Calculated properties

formula & system & method & remark & result \\
\hline
substitutional F on the O site in amorphous In-Zn-O (In:Zn = 1:1) & O site, pre-defect bonds 1.86/1.88 Å to Zn and 2.07 Å to In, EF = EC, vs. ½F2 and ½O2 & DD-PBE0 & a learned potential made the glass; not checked against measurements; one site in one model & formation energy (charge +1) -0.62 eV; formation energy (charge -1) 0.05 eV \\
an O vacancy near the interface of amorphous SiO2 on amorphous InGaZnO4 (model 2) & 0.5 Å into the amorphous SiO2 from interface 2, at a site bonded to 1 Si + 2 Zn, Fermi level at the VBM of amorphous InGaZnO4, against O2 molecules & HSE06 & one site in one model; includes a wider rearrangement of the stack; not converged with the cell's size; not checked against measurements & formation energy (charge +2) -0.53 eV \\
CH3NH adsorbed on the Mo (111) facet & - & r2SCAN+rVV10//rev-vdW-DF2 & the same calculation in rev-vdW-DF2 missed its lab check & formation energy (against CH4(g), NH3(g) and H2(g)) -0.35 eV \\
atomic Si adsorbed on Si-terminated ZrSi2(021) (axes c < a < b) & - & rev-vdW-DF2 & this method missed its lab check & formation energy (against SiH4(g) and H2(g)) -0.44 eV \\
Ta(NH2)(HF)F4 adsorbed on N-terminated ε-TaN(10-11) & - & rev-vdW-DF2 & this method missed its lab check; some starts fell apart, so it may be short-lived & formation energy (against Ta(s), HF(g), NH3(g) and H2(g)) -8.75 eV \\
CH2C(O)CHC(CH2)O adsorbed on Ru(0001) & - & rev-vdW-DF2 & this method missed its lab check & formation energy (against CH4(g), H2O(g) and H2(g)) 3.64 eV \\
an interstitial O2 molecule in amorphous In-Ga-Zn oxide (In:Ga:Zn = 3:2:1) & at a site beside a void where it rests at charge 0 as a triplet O2 molecule, with O bonded to no metal, and O bonded to no metal, Fermi level at the conduction band minimum, against O2 gas & HISS & a learned potential made the glass; not checked against measurements, and a related check on crystals missed; without dispersion; one site in one model & formation energy (charge 0) 0.37 eV; formation energy (charge -1) 0.15 eV \\
Sc(cyclo[CCHCHCHCH])(Me-amd)Cp adsorbed on Al/Sc-terminated Al3Sc(111) & Me-amd: N,N'-dimethylacetamidinate & rev-vdW-DF2 & this method missed its lab check & formation energy (against Sc(s), CH4(g), NH3(g) and H2(g)) 10.51 eV \\
interstitial O2 molecule in a-InGaZnO of composition In:Ga:Zn = 1:3:2 & site next to a void, relaxing at q = 0 to triplet O2 with no O–metal bonds, Fermi level at the CBM, referenced to gas-phase O2 & r2SCAN & a learned potential made the glass; not checked against measurements, and a related check on crystals missed; without dispersion; one site in one model & formation energy (charge 0) 0.53 eV; formation energy (charge -1) -0.37 eV; formation energy (charge -2) -0.71 eV \\
SiI adsorbed on Si-terminated NiSi2(111) & - & optB88-vdW//rev-vdW-DF2 & the same calculation in rev-vdW-DF2 missed its lab check & formation energy (against SiH4(g), HI(g) and H2(g)) -1.08 eV \\
AlH(CH3) adsorbed on Al-terminated θ-CuAl2(001) precovered with 15.7 Al per nm² & 1.46 nm² cell & r2SCAN+rVV10//rev-vdW-DF2 & the same calculation in rev-vdW-DF2 missed its lab check on clean surfaces & formation energy (against Al(s) and CH4(g)) 0.10 eV; change in adsorption energy from the clean surface (positive if weaker) 0.06 eV \\
SiHCH3 bound to the Si-terminated (210) face of TiSi (unit cell with b < c < a) & - & rev-vdW-DF2 & this method missed its lab check & formation energy (against CH4(g), SiH4(g) and H2(g)) -0.47 eV \\
oxygen vacancy in amorphous InGaZnO4 (cooling rate 3 K/ps) & averaged across sites, EF at the CBM, relative to half the O2 energy & r2SCAN & a learned potential made the glass; not checked against measurements; some of its traps are shallow in r2SCAN, and may ionise in a larger cell & formation energy (charge 0) 3.68 eV \\
CH2NH2 adsorbed on Si-terminated t-MoSi2(112) & - & optB88-vdW//rev-vdW-DF2 & the same calculation in rev-vdW-DF2 missed its lab check & formation energy (against CH4(g), NH3(g) and H2(g)) 0.34 eV \\
Cp adsorbed on Si-terminated C54-TiSi2(111) precovered with 8.8 Si per nm² & simulation cell of 1.36 nm² in the surface plane & RPBE//rev-vdW-DF2 & the same calculation in rev-vdW-DF2 missed its lab check on clean surfaces & formation energy (against CH4(g) and H2(g)) 7.10 eV; change in adsorption energy from the clean surface (positive if weaker) 0.47 eV \\
CHNH2* on F-precovered Ir(111), 9.7 F nm⁻² & simulation cell of 1.03 nm² in the surface plane & optB88-vdW//rev-vdW-DF2 & the same calculation in rev-vdW-DF2 missed its lab check on clean surfaces & formation energy (against CH4(g), NH3(g) and H2(g)) -0.82 eV; change in adsorption energy from the clean surface (positive if weaker) -1.11 eV \\
AlH3F adsorbed on Rh(111) & - & r2SCAN+rVV10//rev-vdW-DF2 & the same calculation in rev-vdW-DF2 missed its lab check; the slab's lower magnetic state isn't used & formation energy (against Al(s), HF(g) and H2(g)) -5.04 eV \\
F on O's site in amorphous Ga-Zn oxide (Ga:Zn = 1:2) & at an O site originally bonded to Zn at 1.96 Å, Zn at 1.97 Å, Zn at 1.99 Å, Zn at 2.00 Å, Fermi level at the conduction band minimum, against ½F2 and ½O2 & DD-PBE0 & a learned potential made the glass; not checked against measurements; one site in one model & formation energy (charge +1) 0.09 eV; formation energy (charge -1) -0.12 eV \\
Ni(cyclo[C(CHCH3)CHCHCHCH]) adsorbed on Ni(111) & - & r2SCAN+rVV10//rev-vdW-DF2 & the same calculation in rev-vdW-DF2 missed its lab check & formation energy (against Ni(s), CH4(g) and H2(g)) 7.58 eV \\
interstitial silver near the interface between amorphous HfO2 and the underlying amorphous In3GaZn2O8 & 0.5 Å into the amorphous In3GaZn2O8 from interface 2, bonded to 4 O at charge +3, bonded to 3 O + 1 Zn at charge +1, Fermi level at the VBM of amorphous In3GaZn2O8, against fcc Ag & r2SCAN & one site in one model; includes a wider rearrangement of the stack; not checked against measurements & formation energy (charge +3) -0.13 eV; formation energy (charge +2) -0.05 eV; formation energy (charge +1) 0.24 eV \\
interstitial H in amorphous In-Ga-Zn oxide (In:Ga:Zn = 2:1:2) & mean over sites, Fermi level at the conduction band minimum, against ½H2 & HISS & a learned potential made the glass; not checked against measurements & formation energy (charge +1) -0.66 eV; formation energy (charge -1, counting only the hydride at -1) 0.79 eV \\
O_i defect in amorphous In-Ga-Zn oxide, cation ratio In:Ga:Zn = 1:2:1 & at a site where it rests at charge 0 as a peroxide ion, with O bonded to Zn at 2.04 Å, Zn at 2.04 Å, Zn at 2.05 Å, and O bonded to Ga at 2.01 Å, In at 2.20 Å, Fermi level at the conduction band minimum, against ½O2 & HSE06 & a learned potential made the glass; not checked against measurements, and a related check on crystals missed; a single hole may be bound too weakly; one site in one model & formation energy (charge -1) 0.17 eV \\
SiI2CH2CHCH2/CoSi(100) with mixed Co/Si termination & - & optB88-vdW//rev-vdW-DF2 & the same calculation in rev-vdW-DF2 missed its lab check; a pose with a barely broken bond is lower; some starts fell apart, so it may be short-lived & formation energy (against CH4(g), SiH4(g), HI(g) and H2(g)) -1.50 eV \\
Ti(HN(CH3)2)(N(CH3)2)(NH) adsorbed on N/Ti-terminated TiN(100) & - & RPBE//rev-vdW-DF2 & the same calculation in rev-vdW-DF2 missed its lab check & formation energy (against Ti(s), CH4(g), NH3(g) and H2(g)) 3.90 eV \\
CH3CH2CHC/RhAl(110) with mixed Al/Rh termination & - & RPBE//rev-vdW-DF2 & the same calculation in rev-vdW-DF2 missed its lab check & formation energy (against CH4(g) and H2(g)) 4.71 eV \\
NiF* on the Ni-terminated δ-Ni2Si(100) surface (axes b < a < c) & - & RPBE//rev-vdW-DF2 & the same calculation in rev-vdW-DF2 missed its lab check & formation energy (against Ni(s), HF(g) and H2(g)) -0.04 eV \\
single N-for-O substitution in an amorphous oxide with cation composition In:Ga:Zn = 1:4:1 & in place of an O atom that had three Ga neighbors at 1.83, 1.92 and 2.15 Å, Fermi level at the bottom of the conduction band, with 1/2 N2 and 1/2 O2 as references & DD-PBE0 & a learned potential made the glass; not checked against measurements, and a related check on crystals missed; one site in one model; includes a lasting rearrangement of the glass & formation energy (charge +1) 6.03 eV \\
adsorbed CH on β-phase Mo2N(001) with a mixed Mo–N termination & - & optB88-vdW//rev-vdW-DF2 & the same calculation in rev-vdW-DF2 missed its lab check & formation energy (against CH4(g) and H2(g)) 0.38 eV \\
self-trapped-hole peroxide state (q = +2) in a-In-Ga-Zn-O with In:Ga:Zn = 3:1:1 & on atoms within a few Å of an O site at the top of the valence band, originally bonded to Zn at 1.93 Å, In at 2.15 Å, In at 2.22 Å, In at 2.26 Å, Fermi level at the conduction band minimum, against the perfect film & HISS & a learned potential made the glass; not checked against measurements, and a related check on crystals missed; one site in one model & formation energy (charge +2) 3.60 eV \\
NH2NH/HfN(100) with mixed Hf/N termination & - & r2SCAN+rVV10//rev-vdW-DF2 & the same calculation in rev-vdW-DF2 missed its lab check; the program warned about an electronic state & formation energy (against NH3(g) and H2(g)) 0.00 eV \\
SiI adsorbed on the Cu (111) facet & - & RPBE//rev-vdW-DF2 & the same calculation in rev-vdW-DF2 missed its lab check & formation energy (against SiH4(g), HI(g) and H2(g)) -0.61 eV \\
single N-for-O substitution in an amorphous oxide with cation composition In:Ga:Zn = 2:3:1 & at an O site originally bonded to Ga at 1.86 Å, In at 2.05 Å, Ga at 2.23 Å, Fermi level at the conduction band minimum, against ½N2 and ½O2 & r2SCAN & a learned potential made the glass; not checked against measurements, and a related check on crystals missed; one site in one model; may include the glass's own relaxation & formation energy (charge +1) 5.04 eV; formation energy (charge -1) 3.63 eV \\